Calculated properties

We ran r2SCAN+U on Fe1 Mn7 O48 P12 in P1 and found that its D(E_F) is 0.33 per eV per atom. We ran r²SCAN on Mg2Ag2Ga3 in C2/m and found that its D(E_F) is 0.26 per eV per atom. When Pd6 Ta1 Te1 in P4/mmm is calculated with r²SCAN, the D(E_F) is 0.46 per eV per atom. When Ba6 O1 S1 Sn2 in Fm-3m is calculated with r2SCAN+rVV10, the D(E_F) is 0.020 per eV per atom. We ran r²SCAN on Am1 As2 Li3 in P-3m1 and found that its D(E_F) is 0.52 per eV per atom. When Mn2 Ni9 V1 in P4/mmm is calculated with r²SCAN, the D(E_F) is 0.53 per eV per atom. We ran r²SCAN on In1 Pt1 Tb1 in P-62m and found that its D(E_F) is 0.81 per eV per atom. When LaAsSe in Cmce is calculated with r2SCAN+rVV10, the D(E_F) is 0.001 per eV per atom. We ran r²SCAN on HfPd8 in I4/mmm and found that its D(E_F) is 0.82 per eV per atom. When As12 Ru4 Y1 in Im-3 is calculated with r²SCAN, the D(E_F) is 0.39 per eV per atom. We ran r²SCAN on Zr5Pt in Cmmm and found that its D(E_F) is 0.86 per eV per atom. We ran r²SCAN on BaCa2LaAu in P4/mmm and found that its D(E_F) is 1.05 per eV per atom.